Computed values

Calculations on BiMgO2Br (Cmcm) with HSE yield a static relative permittivity of 36.0. When Mg4Nb2O9 (P-3c1) is measured, the static permittivity is 11 (corundum structure, microwave range). Calculations on corundum-type Mg₄Nb₂O₉ with r²SCAN yield a static relative permittivity of 13.2.